First-principles data

Formula & Symmetry & System & Theory & Remark & Nearest-neighbour distance d_NN of Cu (neighbour: Te), charge +2 [angstrom] & Magnitude of the Cu displacement from its lattice site for defect charge +2 [angstrom] & Nearest-neighbour distance d_NN of Cu (neighbour: Te), charge 0 [angstrom] & Magnitude of the Cu displacement from its lattice site for defect charge 0 [angstrom] & Nearest-neighbour distance d_NN of Cu (neighbour: Te), charge -1 [angstrom] & Magnitude of the Cu displacement from its lattice site for defect charge -1 [angstrom] \\
\hline
CdMg3Te4 & No. 215 & Cu-for-Cd substitution, ordered alloy & DD-RSH-CAM & this charge state isn't settled & 2.57 & 0.63 & 2.69 & 0.00 & 2.67 & 0.01 \\